First-principles data

With HSE06 on r2SCAN geometries, we obtain for an O atom (bonded to 2 In and 2 Zn; 3.19 Å from the defect) at an O vacancy (charge 0; the missing O was bonded to 2 In and 3 Zn; nearest metals Zn at 1.7 Å, In at 2.0 Å, Zn at 2.2 Å, Zn at 2.6 Å and In at 2.6 Å) in amorphous In-Zn oxide (In:Zn = 1:1) (remark: such values missed their lab check; a learned potential made the glass) a ¹⁷O QCC (C_Q) of -2.53 MHz. With r2SCAN meta-GGA, we obtain for an O atom (bonded to 3 Ga at 1.92 to 1.94 Å) in Ga2O3 (amorphous) (sample 1, generated by quenching, no defect introduced) (remark: such values missed their lab check; a learned potential made the glass) a ¹⁷O QCC (C_Q) of 5.86 MHz and an EFG asymmetry parameter η of 0.30. With HSE06 on r2SCAN geometries, we obtain for an O atom (bonded to 1 In, 1 Ga and 2 Zn; 3.86 Å from the defect) at interstitial H (charge -1; as a hydroxyl; nearest metals In at 2.5 Å, Zn at 2.7 Å, Zn at 2.7 Å, Zn at 2.7 Å and Zn at 2.7 Å) in amorphous InGaZnO_x (In/Ga/Zn molar ratio 1/1/4) (remark: such values missed their lab check; a learned potential made the glass; metals trap two of the electrons, and in HSE06 such forms are almost never as stable as charge +1; includes a lasting rearrangement of the glass) a ¹⁷O QCC (C_Q) of -3.61 MHz. Calculations on an O atom (bonded to 2 In, 1 Ga and 1 Zn at 1.87 to 2.36 Å) in a-InGaZnO4 obtained at a quenching rate of 3 K ps⁻¹ (sample 3, generated by quenching, no defect introduced) with r2SCAN with semicore states (remark: such values missed their lab check; a learned potential made the glass) yield a ¹⁷O QCC (C_Q) of 4.72 MHz. Calculations on an O atom (bonded to 2 Ga and 1 Zn at 1.86 to 1.98 Å) in amorphous In-Ga-Zn oxide (In:Ga:Zn = 1:3:2) (defect-free, quenched sample 2) with r2SCAN with semicore states (remark: such values missed their lab check; a learned potential made the glass) yield a ¹⁷O QCC (C_Q) of 5.80 MHz. Calculations on an O atom (bonded to 1 In, 1 Ga and 2 Zn at 1.85 to 2.63 Å) in amorphous InGaZnO_x (In/Ga/Zn molar ratio 1/3/6) (sample 2, generated by quenching, no defect introduced) with HSE06 on r2SCAN geometries (remark: such values missed their lab check; a learned potential made the glass) yield a ¹⁷O QCC (C_Q) of 3.00 MHz. Calculations on an O atom (bonded to 2 In, 1 Ga and 1 Zn at 1.90 to 2.29 Å) in amorphous InGaZnO_x (In/Ga/Zn molar ratio 2/1/1) (sample 3, generated by quenching, no defect introduced) with r2SCAN with semicore states (remark: such values missed their lab check; a learned potential made the glass) yield a ¹⁷O QCC (C_Q) of -2.98 MHz. With HSE06 on r2SCAN geometries, we obtain for an O atom (bonded to 3 In and 1 Ga; 3.53 Å from the defect) at interstitial H (charge -1; as a hydroxyl; nearest metals In at 2.6 Å, In at 2.7 Å, Ga at 2.8 Å, In at 2.8 Å and In at 3.0 Å) in amorphous oxide of In and Ga in the atomic ratio 1:1 (remark: such values missed their lab check; a learned potential made the glass; the structure isn't a minimum in HSE06; metals trap two of the electrons, and in HSE06 such forms are almost never as stable as charge +1; includes a lasting rearrangement of the glass) a ¹⁷O QCC (C_Q) of 2.47 MHz. Calculations on an O atom (bonded to 3 In and 1 Ga at 1.87 to 2.30 Å) in amorphous In-Ga oxide (In:Ga = 3:1) (defect-free, quenched sample 3) with r2SCAN with semicore states (remark: such values missed their lab check; a learned potential made the glass) yield a ¹⁷O QCC (C_Q) of -2.47 MHz. Calculations on an O atom (bonded to 3 In and 1 Zn; 2.49 Å from the defect) at an O vacancy holding one H (charge -1; as H on metal; the missing O was bonded to 1 Ga and 2 Zn; nearest metals Zn at 1.6 Å, Zn at 1.9 Å, Ga at 2.0 Å, Zn at 2.9 Å and Ga at 3.3 Å) in amorphous InGaZnO_x (In/Ga/Zn molar ratio 1/1/2) with HSE06 on r2SCAN geometries (remark: such values missed their lab check; a learned potential made the glass; it may ionize in a larger cell; metals trap two of the electrons, and in HSE06 such forms are almost never as stable as charge +1) yield a ¹⁷O QCC (C_Q) of 4.55 MHz. With r2SCAN with semicore states, we obtain for an O atom (bonded to 1 In and 2 Ga at 1.83 to 2.37 Å) in amorphous InGaZnO_x (In/Ga/Zn molar ratio 2/1/2) (sample 3, generated by quenching, no defect introduced) (remark: such values missed their lab check; a learned potential made the glass) a ¹⁷O QCC (C_Q) of 5.61 MHz. Calculations on an O atom (bonded to 3 Ga; 3.38 Å from the defect) at interstitial H (charge -1; as H on metal; nearest metals Zn at 1.6 Å, Ga at 2.6 Å, Ga at 2.7 Å, Ga at 3.1 Å and Ga at 3.1 Å) in amorphous InGaZnO_x (In/Ga/Zn molar ratio 2/3/1) with HSE06 on r2SCAN geometries (remark: such values missed their lab check; a learned potential made the glass; usually not the lowest form at this charge) yield a ¹⁷O QCC (C_Q) of 4.46 MHz. Calculations on an O atom (bonded to 4 Ga; to 2 Ga and 1 Zn without the defect; 2.55 Å from the defect) at interstitial H (charge -1; as H on metal; nearest metals Zn at 1.6 Å, Ga at 2.2 Å, Ga at 2.4 Å, Ga at 2.9 Å and Ga at 3.0 Å) in amorphous oxide of Ga and Zn in the atomic ratio 1:1 with HSE06 on r2SCAN geometries (remark: such values missed their lab check; a learned potential made the glass; usually not the lowest form at this charge; the sign means little, as η is near 1) yield a ¹⁷O QCC (C_Q) of -2.29 MHz. Calculations on an O atom (bonded to 3 In and 1 Zn at 1.98 to 2.19 Å) in amorphous oxide of In and Zn in the atomic ratio 1:3 (sample 2, generated by quenching, no defect introduced) with HSE06 on r2SCAN geometries (remark: such values missed their lab check; a learned potential made the glass) yield a ¹⁷O QCC (C_Q) of -1.54 MHz. With HSE06 on r2SCAN geometries, we obtain for an O atom (bonded to 1 In and 2 Ga at 1.85 to 2.21 Å) in amorphous InGaZnO_x (In/Ga/Zn molar ratio 2/2/1) (sample 2, generated by quenching, no defect introduced) (remark: such values missed their lab check; a learned potential made the glass) a ¹⁷O QCC (C_Q) of 5.37 MHz. With r2SCAN meta-GGA, we obtain for an O atom (bonded to 4 In at 2.13 to 2.29 Å) in In2O3 (amorphous) (sample 4, generated by quenching, no defect introduced) (remark: such values missed their lab check; a learned potential made the glass) a ¹⁷O QCC (C_Q) of -2.17 MHz and an EFG asymmetry parameter η of 0.83. Calculations on an O atom (of a hydroxyl; neighbours Zn at 1.94 Å (which has 4 O), Ga at 1.96 Å (5 O), Zn at 2.23 Å (5 O); H at 0.978 Å; 0.98 Å from the defect) at interstitial H (charge +1; as a hydroxyl; nearest metals Ga at 2.3 Å, Zn at 2.4 Å, Ga at 2.5 Å, Zn at 2.7 Å and Ga at 2.9 Å) in amorphous InGaZnO_x (In/Ga/Zn molar ratio 1/2/1) with r2SCAN meta-GGA (remark: such values missed their lab check; a learned potential made the glass; the sign means little, as η is near 1) yield a ¹⁷O QCC (C_Q) of -5.19 MHz and an EFG asymmetry parameter η of 0.99. With LAK on r2SCAN geometries, we obtain for an O atom (bonded to 2 In, 1 Ga and 1 Zn; 3.56 Å from the defect) at interstitial H (charge +1; as a hydroxyl; nearest metals Zn at 2.6 Å, Ga at 2.7 Å, Zn at 2.8 Å, Zn at 2.8 Å and In at 2.9 Å) in amorphous In-Ga-Zn oxide (In:Ga:Zn = 5:1:6) (remark: such values missed their lab check; a learned potential made the glass) a ¹⁷O QCC (C_Q) of 1.53 MHz. Calculations on an O atom (bonded to 2 In and 1 Zn; 3.22 Å from the defect) at an O vacancy (charge +2; the missing O was bonded to 3 In; nearest metals In at 2.3 Å, In at 2.5 Å, In at 3.0 Å, In at 3.2 Å and In at 3.5 Å) in amorphous In-Ga-Zn oxide (In:Ga:Zn = 10:1:1) with LAK on r2SCAN geometries (remark: such values missed their lab check; a learned potential made the glass) yield a ¹⁷O QCC (C_Q) of 3.86 MHz. Calculations on an O atom (bonded to 1 In and 2 Ga; 3.54 Å from the defect) at interstitial H (charge +1; as a hydroxyl; nearest metals Ga at 2.4 Å, Ga at 2.5 Å, In at 2.7 Å, Ga at 2.8 Å and Ga at 3.0 Å) in amorphous oxide of In and Ga in the atomic ratio 1:5 with HSE06 on r2SCAN geometries (remark: such values missed their lab check; a learned potential made the glass) yield a ¹⁷O QCC (C_Q) of -4.49 MHz. Calculations on an O atom (bonded to 4 In; 3.32 Å from the defect) at an O vacancy (charge +2; the missing O was bonded to 1 In and 2 Zn; nearest metals In at 2.4 Å, Zn at 2.4 Å, Zn at 2.7 Å, In at 3.6 Å and In at 3.7 Å) in amorphous oxide of In and Zn in the atomic ratio 5:1 with LAK on r2SCAN geometries (remark: such values missed their lab check; a learned potential made the glass; the sign means little, as η is near 1) yield a ¹⁷O QCC (C_Q) of 2.12 MHz. Calculations on an O atom (bonded to 3 Ga; 2.92 Å from the defect) at an O vacancy (charge 0; the missing O was bonded to 2 In, 1 Ga and 1 Zn; nearest metals Ga at 1.5 Å, In at 1.9 Å, Zn at 2.0 Å, In at 2.6 Å and Ga at 3.0 Å) in amorphous InGaZnO_x (In/Ga/Zn molar ratio 3/1/2) with r2SCAN meta-GGA (remark: such values missed their lab check; a learned potential made the glass) yield a ¹⁷O QCC (C_Q) of 5.83 MHz and an EFG asymmetry parameter η of 0.62. With HSE06 on r2SCAN geometries, we obtain for an O atom (bonded to 4 In; 3.74 Å from the defect) at interstitial H (charge -1; as H on metal; nearest metals In at 1.9 Å, In at 2.0 Å, Ga at 2.8 Å, In at 3.0 Å and In at 3.1 Å) in amorphous InGaZnO_x (In/Ga/Zn molar ratio 4/1/1) (remark: such values missed their lab check; a learned potential made the glass; usually not the lowest form at this charge) a ¹⁷O QCC (C_Q) of -2.96 MHz. Calculations on an O atom (bonded to 2 In and 1 Ga; to 2 In and 2 Ga without the defect; 2.42 Å from the defect) at an O vacancy (charge 0; the missing O was bonded to 1 In and 2 Ga; nearest metals Ga at 1.3 Å, Ga at 1.6 Å, In at 2.2 Å, In at 3.4 Å and Ga at 3.4 Å) in amorphous InGaZnO_x (In/Ga/Zn molar ratio 1/4/1) with LAK on r2SCAN geometries (remark: such values missed their lab check; a learned potential made the glass) yield a ¹⁷O QCC (C_Q) of 3.75 MHz.